DFT results

PBEsol predicts that the (100) surface of ErCu2Si2 [I4/mmm] (5.9 Å film) has an average nearest-neighbor distance ⟨d_NN⟩ of 2.449 Å, a film thickness measured between the outermost atomic centers of 4.243 Å and a minimum distance between any two atoms of 2.304 Å.
r2SCAN predicts that the (110) surface of RhSn4 [I41/acd] (8.9 Å film) has an average nearest-neighbor distance ⟨d_NN⟩ of 2.700 Å, a film thickness measured between the outermost atomic centers of 7.623 Å and a minimum distance between any two atoms of 2.600 Å.
r2SCAN predicts that the (100) surface of WPt2Ni2 [C2/m] (9.0 Å film) has an average nearest-neighbor distance ⟨d_NN⟩ of 2.551 Å, a film thickness measured between the outermost atomic centers of 8.218 Å and a minimum distance between any two atoms of 2.525 Å.
PBEsol gives a (101)-cut slab of NbRh (thickness of about 11 Å, with substitution of the outermost Nb by V) an average nearest-neighbor distance ⟨d_NN⟩ of 2.608 Å, a thickness between the outermost atoms of 8.827 Å and a d_NN between a substituted site and the rest of the film of 2.516 Å.
HSE06 predicts that the monoclinic Y₂NiF₈ (110) surface [No. 12] (11.0 Å thick film) has an average nearest-neighbor distance ⟨d_NN⟩ of 2.044 Å, a film thickness measured between the outermost atomic centers of 10.75 Å and a minimum distance between any two atoms of 1.912 Å.
PBEsol gives the monoclinic RhCo (001) surface [No. 12] (17.3 Å thick film) an average nearest-neighbor distance ⟨d_NN⟩ of 2.501 Å, a film thickness measured between the outermost atomic centers of 15.98 Å and a minimum distance between any two atoms of 2.454 Å.
PBEsol predicts that a (010) film of NbPd2 (about 10 Å thick, with Ni for the outermost Pd) has an average nearest-neighbor distance ⟨d_NN⟩ of 2.615 Å, a thickness between the outermost atoms of 7.558 Å and a d_NN between a substituted site and the rest of the film of 2.523 Å.
PBEsol predicts that the trigonal CoPdSn₂ (10-10) surface [No. 164] (6.8 Å thick film) has an average nearest-neighbor distance ⟨d_NN⟩ of 2.530 Å, a film thickness measured between the outermost atomic centers of 5.154 Å and a minimum distance between any two atoms of 2.477 Å.
HSE06 gives the (100) surface of orthorhombic Ca₂SnO₄ (dicalcium stannate) [No. 55] (14.3 Å thick film) an average nearest-neighbor distance ⟨d_NN⟩ of 2.126 Å, a film thickness measured between the outermost atomic centers of 13.73 Å and a minimum distance between any two atoms of 1.965 Å.
HSE06 predicts that the monoclinic Tl₅Br₄I (100) surface [No. 12] (20.3 Å thick film) has an average nearest-neighbor distance ⟨d_NN⟩ of 3.253 Å, a film thickness measured between the outermost atomic centers of 18.99 Å and a minimum distance between any two atoms of 3.056 Å.
r2SCAN predicts that the tetragonal Ca₂BiAs (110) surface [No. 123] (10.0 Å thick film) has an average nearest-neighbor distance ⟨d_NN⟩ of 3.152 Å, a film thickness measured between the outermost atomic centers of 8.108 Å and a minimum distance between any two atoms of 3.041 Å.
PBEsol gives a (001)-cut slab of RhPt₂Bi₄ (~12 Å thick, indexed on the ordered crystal's axes, outermost Bi replaced by As) an average nearest-neighbor distance ⟨d_NN⟩ of 2.572 Å, a thickness between the outermost atoms of 10.55 Å and a d_NN between a substituted site and the rest of the film of 2.392 Å.